Calculated properties

full matrix elements in PBEsol, on HSE06's bands run on 1T-PtS2 in P-3m1, #164 finished: μe from full e–ph matrix elements = 440 cm2/V·s
full matrix elements in PBEsol, on HSE06's bands run on AlSiP in R3m, #160 finished: μe from full e–ph matrix elements = 230 cm2/V·s
full matrix elements in PBEsol, on HSE06's bands run on rutile GeO2 in P42/mnm, #136 finished: μe from full e–ph matrix elements = 410 cm2/V·s
full matrix elements in PBEsol, on HSE06's bands run on CuMg2AlSe4 in I-42m, #121 finished: μe from full e–ph matrix elements = 540 cm2/V·s
full matrix elements in PBEsol, on HSE06's bands run on MgMoN2 in P63/mmc, #194 finished: μe from full e–ph matrix elements = 170 cm2/V·s
full matrix elements in PBEsol, on HSE06's bands run on ordered Cd0.5Zn0.5Se in P-4m2, #115 finished: μe from full e–ph matrix elements = 820 cm2/V·s, μp (full-matrix-element calculation) = 65 cm2/V·s
full matrix elements in PBEsol, on HSE06's bands run on SrHfN2 in P4/nmm finished: μe from full e–ph matrix elements = 80 cm2/V·s
full matrix elements in PBEsol, on HSE06's bands run on BaSn3O4 in P-62c, #190 finished: μe from full e–ph matrix elements = 47 cm2/V·s
full matrix elements in PBEsol, on HSE06's bands run on Cu2InBS4 in I-4, #82 finished: μe from full e–ph matrix elements = 440 cm2/V·s
full matrix elements in PBEsol, on HSE06's bands run on Cd2SnGeP4 in I-4, #82 finished: μe from full e–ph matrix elements = 4000 cm2/V·s
full matrix elements in PBEsol, on HSE06's bands run on Ba3Ag2S4 in C2/m finished: μe from full e–ph matrix elements = 72 cm2/V·s, μp (full-matrix-element calculation) = 8 cm2/V·s
full matrix elements in PBEsol, on HSE06's bands run on CuPt-ordered GaAs0.5P0.5 (remark: not converged) finished: μe from full e–ph matrix elements = 1800 cm2/V·s
full matrix elements in PBEsol, on HSE06's bands run on CsAuTe in Pmma, #51, carriers: electrons finished: μe from full e–ph matrix elements = 90 cm2/V·s
full matrix elements in PBEsol, on HSE06's bands run on LiNbO3-type ZnSnO3 in R3c, #161 finished: μe from full e–ph matrix elements = 250 cm2/V·s
full matrix elements in PBEsol, on HSE06's bands run on PdSnS in P213, #198 finished: μe from full e–ph matrix elements = 63 cm2/V·s
full matrix elements in PBEsol, on HSE06's bands run on TbHI2 in R3m finished: μe from full e–ph matrix elements = 16 cm2/V·s
full matrix elements in PBEsol, on HSE06's bands run on 2H-SnS2 finished: μe from full e–ph matrix elements = 53 cm2/V·s
full matrix elements in PBEsol, on HSE06's bands run on CuSi2P3 in Cc, #9 finished: μe from full e–ph matrix elements = 450 cm2/V·s
full matrix elements in PBEsol, on HSE06's bands run on BaSi7P10 in P1, #1 finished: μe from full e–ph matrix elements = 180 cm2/V·s
full matrix elements in PBEsol, on HSE06's bands run on Li2MgSiTe4 in I-42m, #121 finished: μe from full e–ph matrix elements = 130 cm2/V·s
full matrix elements in PBEsol, on HSE06's bands run on Cu2GaAlO4 in P-3m1, #164 finished: μe from full e–ph matrix elements = 210 cm2/V·s
full matrix elements in PBEsol, on HSE06's bands run on CuZn2AlTe4 in I-4, #82, carriers: electrons (remark: not converged) finished: μe from full e–ph matrix elements = 1300 cm2/V·s
full matrix elements in PBEsol, on HSE06's bands run on LiMg2InTe4 in I-42m, #121 finished: μe from full e–ph matrix elements = 110 cm2/V·s
full matrix elements in PBEsol, on HSE06's bands run on Mg2SnSiP4 in I-4, #82 finished: μe from full e–ph matrix elements = 280 cm2/V·s